{"compound": "Ni at the (11-22)[1-100] symmetric tilt grain boundary in hcp Ru", "system": "one solute atom per 0.95 nm²", "method": "GGA-PBEsol", "remark": "the same calculation in r2SCAN missed its lab check", "E_seg at the most favorable segregation site, relative to a substitutional site in bulk Ru (negative if bound) [eV]": -0.18}